First-principles data

- clean Rh(111), reaction Ru(EtCp)2 → C14H17Ru* + H* (by C-H scission; Ru(EtCp)2 = bis(ethylcyclopentadienyl)ruthenium) at a full inhibitor layer of aniline (bound by aniline → C6H6N* + ½ H2; 3.0 per nm²), 0.99 nm² of surface per supercell: r2SCAN+rVV10 (remark: r2SCAN+rVV10's magnetism here may be an artefact) Bader partial charge on the reacting Rh atom in the transition-state structure 0.28 e, Bader partial charge on the reacting C atom in the transition-state structure -0.21 e, Bader partial charge on the reacting H atom in the transition-state structure -0.01 e